EtCp adsorbed on Co/Si-terminated CoSi2(110) by rev-vdW-DF2 => shortest bond from adsorbate C to surface Si 2.12 Å, shortest bond from adsorbate C to surface Co 2.29 Å, longest C-C bond length within the adsorbate 1.53 Å
gaseous TaCl2⁺, triplet, cation of: tantalum dichloride by ωB97M-V//ωB97X-D3(BJ) (remark: the singlet is spin-contaminated, so the true gap is probably about twice this) => electronic energy of the singlet relative to the triplet 0.14 eV
gas-phase dissociative ionization e⁻ + SnH(NMe2)2 → Sn(NMe2)2⁺ + H + 2 e⁻ by ωB97M-V//ωB97X-D3(BJ) (remark: not checked against measurements) => thermochemical threshold energy at 0 K 8.29 eV
amorphous oxide of Ga and Zn in the atomic ratio 1:1, O atom (bonded to 2 Ga and 1 Zn; 2.96 Å from the defect) at an O vacancy holding one H (charge -1; as H on metal; the missing O was bonded to 1 Ga and 3 Zn; nearest metals Ga at 1.5 Å, Zn at 1.7 Å, Zn at 1.8 Å, Zn at 2.0 Å and Ga at 3.3 Å) by DFT (r2SCAN) (remark: not checked against measurements; a learned potential made the glass; metals trap two of the electrons, and in HSE06 such forms are almost never as stable as charge +1; without the cell's charged background, about 0.2 eV higher per unit of positive charge; with the core hole its sign may differ) => initial-state O 1s binding-energy shift (relative to its element's mean in the defect-free film) -0.13 eV, initial-state O 1s binding-energy shift (relative to the same atom without the defect) 0.14 eV
wurtzite AlN with In on 8.33% of the cation sites, (0001) film at -2% biaxial strain, one quasi-random Al44In4N48 cell, uniform polarization reversal through the layered hexagonal structure by DFT (r2SCAN) (remark: not checked against measurements) => switching barrier 640.0 meV per formula unit, energy of the reversed state relative to the start, with the dopants left in place 0.1 meV per formula unit, spontaneous polarization (half the charge switched along c) 141.8 μC/cm²
BN (F-43m), interstitial Ru, in the lowest form on its migration path by hybrid DFT (HSE06) (remark: a rival form or path lies close; not checked against measurements) => lowest principal value of the elastic dipole (positive if it expands the crystal) (charge +1, Fermi level at the valence band top) 32.7 eV, middle principal value of the elastic dipole (positive if it expands the crystal) (charge +1, Fermi level at the valence band top) 59.6 eV, highest principal value of the elastic dipole (positive if it expands the crystal) (charge +1, Fermi level at the valence band top) 82.3 eV
tetragonal zirconium(IV) oxide, Sr dopant on a Zr site by r2SCAN with HSE06 band edges (remark: a further charge may be stable) => highest stable charge 0.00 e, lowest stable charge -2 e
a shorted capacitor of wurtzite ZnO (0001) between Al(111) electrodes, 8 cation planes thick, fcc Al strained to fit the film, single domain by LDA on r2SCAN+rVV10 geometries (remark: not checked against measurements; an electrode reconstructed; an interface reacted; sensitive to the k-mesh; carriers spilled into the film in r2SCAN+rVV10, so barriers and fields reflect a pinned band edge, not the interface) => out-of-plane electric field in the film (negative if it opposes the polarization) 0.1 MV/cm
m-hafnium(IV) oxide, Ti dopant on a Hf site by r2SCAN with HSE06 band edges (remark: such peaks were too low in GaN; this method missed its lab check on levels) => emission peak if radiative (hole capture at charge -1) 3.15 eV
amorphous SiO2 with 4.1 OH per nm², reaction O-H* + Al(iBu)3 → O-Al(iBu)2* + isobutane (Al(iBu)3 = triisobutylaluminium), 1.45 nm² cell, gas at 10 Pa by transition-state theory on optB88-vdW//r2SCAN+rVV10 (remark: r2SCAN+rVV10 missed its lab check on sticking probabilities; one patch of a glass that a learned potential made; the adsorbed and transition states count from slightly different forms of the surface; the reference surface relaxed to a lower form; the slab has a lower form) => log10 of the net rate per site in s⁻¹, ignoring competing reactions (150 °C) 4.3, log10 of the net rate per site in s⁻¹, ignoring competing reactions (250 °C) 4.2, log10 of the net rate per site in s⁻¹, ignoring competing reactions (350 °C) 4.2, log10 of the net rate per site in s⁻¹, ignoring competing reactions (450 °C) 4.1
Ce-substituted ZrO2 with the tetragonal P42/nmc structure and an Ce cation fraction of 6.25%, clamped to the polar phase's (111) plane at 0% biaxial strain, in its own lowest orientation, one quasi-random Zr30Ce2O64 cell by DFT (r2SCAN) (remark: the same calculation in r2SCAN+rVV10 missed its lab check) => mean static permittivity (at fixed strain) 55.7, static permittivity normal to the film (at fixed strain, with its fourfold axis at about 55° to the film's normal) 56.0, lowest principal static permittivity (at fixed strain) 19.2, middle principal static permittivity (at fixed strain) 72.6, highest principal static permittivity (at fixed strain) 75.3
Al(C2H5)2(EtCp) adsorbed on Al/Ni-terminated NiAl(110) by r2SCAN+rVV10//rev-vdW-DF2 (remark: the same calculation in rev-vdW-DF2 missed its lab check on binding energies; a bond is so stretched that an adsorbate may be little more than its pieces; some starts fell apart, so it may be short-lived) => harmonic free energy of adsorption at 10 Pa (200 °C) -0.23 eV, harmonic free energy of adsorption at 10 Pa (300 °C) 0.08 eV, harmonic free energy of adsorption at 10 Pa (400 °C) 0.38 eV
platinum dialuminide (Fm-3m), (210)-oriented surface, outer planes as cut: Al2/Pt/Al2/Pt at depths of 0.0/0.7/1.3/2.0 Å by optB88-vdW//rev-vdW-DF2 (remark: not checked against measurements) => work function 4.43 eV
SiH3* dissociation to SiH2* and H* on Mo/Si-terminated t-MoSi2(110) by rev-vdW-DF2 (remark: not checked against measurements) => reaction energy (each species adsorbed separately) -0.27 eV
bare Si(100), with buckled dimers (p(2×2)), etch step (*Si)2(*SiBr)SiBr → the surface without it + SiBr2(g) (SiBr2 leaving, with its neighbour's Br; once the site has reacted with 1 Br2), 1.18 nm² cell by r2SCAN+rVV10 (remark: for the first to leave a perfect terrace) => zero-point correction to the reaction energy (to the separated products) -0.12 eV
gaseous PMe2(SMe), name: (methanethiolato)dimethylphosphine by PBE0-D3(BJ)//ωB97X-D3(BJ) (remark: not checked against measurements; the ion is at best metastable) => adiabatic electron affinity -0.47 eV, anion vertical detachment energy 1.07 eV